Calculated properties

Crystal & Symmetry & Case & Functional & Result & expt. \\
\hline
Zr2GeN & P63/mmc & - & DFT (r2SCAN) & volume 16 Å³/atom & - \\
ZnSc2S4 & Fd-3m & - & hybrid DFT (HSE06) & volume 21 Å³/atom & - \\
LiLa2RuO6 & P21/c & - & HSE06, on the structure from r2SCAN, of the electrons alone, at long wavelengths & optical birefringence 0.039; optical index n 2.248 & - \\
monoclinic Ge$_3$AsP$_2$ & C2/m, no. 12 & - & r2SCAN+rVV10 & fully quasi-harmonic mean linear thermal expansivity at T = 300 K computed with r2SCAN 6.6 ×10⁻⁶ K⁻¹; absolute ratio of negative- to positive-Grüneisen mode contributions to thermal expansion at 300 K, calculated with r²SCAN 5 %; largest principal thermal expansion coefficient at 300 K calculated with r2SCAN 8.6 ×10⁻⁶ K⁻¹; lowest linear thermal expansion coefficient in any direction at 300 K (r2SCAN) 4.8 ×10⁻⁶ K⁻¹; lowest axial thermal expansivity at 300 K from DFT using r2SCAN with dispersion 4.8 ×10⁻⁶ K⁻¹ & - \\
Sn4TeS3 & Pm & temperature: 600, bands: hse06, carriers: electrons, doping: 19 & r2SCAN's bands fitted to HSE06's (with spin-orbit coupling) & electronic band gap used (HSE06 hybrid functional, spin-orbit effects included) 0.71 eV & - \\
triclinic Cu$_2$CdZn$_3$Ga$_2$S$_8$ & P1, no. 1 & (01$\bar{1}$) facet & DFT (r2SCAN) & specific surface energy 0.4 J/m2 & - \\
monoclinic Ru$_2$GeP & P2$_1$/m, no. 11 & (101) facet & DFT (r2SCAN) & electron work function 5.0 eV & - \\
tetragonal InGaBi$_2$ & P$\bar{4}$m2, no. 115 & - & r2SCAN+rVV10 & volume 29 Å³/atom & - \\
Cs2CoSiO4 & Cmc21 & - & r2SCAN+U & modulus of rigidity (G) 14 GPa; Young's modulus (Y) 37 GPa & - \\
4H-SiC & P63mc & - & DFT (r2SCAN) & κ$_{ph}$,a (300 K, r2SCAN BTE) 429.34 W/(m K); b-axis κ$_l$ at T = 300 K obtained by solving the BTE with the r²SCAN functional 429.34 W/(m K); phonon thermal conductivity along the c axis at 300 K from r2SCAN Boltzmann transport calculations 341.57 W/(m K); Λ at κ$_{cum}$/κ$_L$ = 0.5 (r2SCAN phonon BTE, 300 K) 725.9 nm; mean κ$_{lat}$ at 300 K with no phonon–isotope scattering (r2SCAN phonon BTE) 451.31 W/(m K); r2SCAN BTE 4ph share of heat-carrying phonon scattering at T = 300 K 1.0 % & thermal conductivity 4.8 W/(cm K) (4H, single crystal, 5e+15 carriers per cm³, in the basal plane, 298 K, n-type, steady-state temperature difference), thermal conductivity 345 W/(m K) (4H, single crystal, along c, 300 K, semi-insulating) \\
orthorhombic AgZn$_6$Ga$_6$ & Immm, no. 71 & - & DFT (r2SCAN) & net magnetic moment μ 0.0 μB/atom & - \\
rhombohedral Ba$_2$Hf$_7$O$_{16}$ & R$\bar{3}$, no. 148 & - & hybrid DFT (HSE06) & net magnetic moment μ 0.0 μB/atom & - \\
tetragonal Ta$_5$Ga$_3$ & I4/mcm, no. 140 & (321) facet & DFT (r2SCAN) & electron work function 4.3 eV & - \\
rhombohedral Zr$_2$AsTe$_2$ & R$\bar{3}$m, no. 166 & - & r2SCAN+D4 & mass density 6.42 g cm⁻³; formation energy with respect to competing phases -16 meV atom⁻¹; D(E$_F$) 0.34 per eV per atom & - \\
orthorhombic AgMg$_2$InSe$_4$ & Pmn2$_1$, no. 31 & temperature: 300 & Boltzmann equation in the hybrid HSE06 & HSE06-BTE ⟨κ$_l$⟩ at 300 K 2.40 W/(m K); lowest principal lattice thermal conductivity κ$_{lat}$ at T = 300 K with the HSE06 hybrid functional 2.09 W/(m K); κ$_L$,max/κ$_L$,min (HSE06, 300 K) 1.29; mean fractional phonon linewidth ⟨Γ/ω⟩ at T = 300 K from HSE06 1.9 %; relative coherence contribution to the lattice thermal conductivity at 300 K (BTE, HSE06) 4.00 % & - \\
TbScGe & I4/mmm & - & DFT (r2SCAN) & ω$_p$,mid/ω$_p$,max (principal values) 1; flat-surface solar absorptance 54 %; daylight transmittance at a film thickness of 10 nm 27 %; plasmonic FOM (−Re ε/Im ε) at 633 nm 0.00; spectral reflectance at 633 nm 50 %; reflectivity difference ΔR between polarisations at λ = 633 nm 13 points & - \\
orthorhombic NiLiSbO₄ & Imma, #74 & - & r2SCAN+U & mass density 5.33 g cm⁻³; formation energy with respect to competing phases 6 meV atom⁻¹ & - \\
CuIn3Sb2Te2 & P-4m2 & - & r2SCAN+rVV10 & lattice contribution to the thermal conductivity at 300 K, maximized over direction (Boltzmann equation, r2SCAN functional) 7.62 W/(m K) & - \\
Ho$_2$Hf$_2$O$_7$ pyrochlore & - & - & DFT (r2SCAN) & ΔE$_f$ -3.9 eV/atom & - \\
orthorhombic Hf$_4$ZnN$_2$ & Cmcm, no. 63 & - & linear response in r2SCAN & λ 0.29 & - \\
trigonal As$_3$Te$_2$S & P$\bar{3}$m1, no. 164 & - & G₀W₀@HSE06 with spin-orbit coupling & signed inversion gap at the G0W0 level (negative when bands are inverted) -0.22 eV; energy margin of the topological classification (G0W0) 0.22 eV & - \\
rhombohedral Sr$_4$Se$_3$ & R$\bar{3}$m, no. 166 & - & DFT (PBEsol) & modulus of rigidity (G) 18 GPa; Young's modulus (Y) 46 GPa & - \\
ZnAl2GeN4 & Pmn21 & - & DFT (r2SCAN) & optical dielectric constant calculated with r2SCAN 4.78 & - \\
tetragonal MgCdSe$_2$ & P$\bar{4}$m2, no. 115 & - & r2SCAN+rVV10 & mass density 4.50 g cm⁻³; formation energy with respect to competing phases 14 meV atom⁻¹; cohesive energy E$_c$ 3.22 eV/atom & - \\